{"compound": "bare Mo(110)", "system": "reaction Ti(NMe2)3* → Ti(NMe2)2* + NMe2* (further dissociation; following Ti(NMe2)4 → Ti(NMe2)3* + NMe2*; the grafted Ti is bonded to four Mo of the surface), 1.12 nm² cell", "method": "r2SCAN+rVV10", "Bader charge of reacting Mo (TS) [e]": 0.16, "Bader charge of reacting Ti (TS) [e]": 1.51, "Bader charge of reacting N (TS) [e]": -1.19}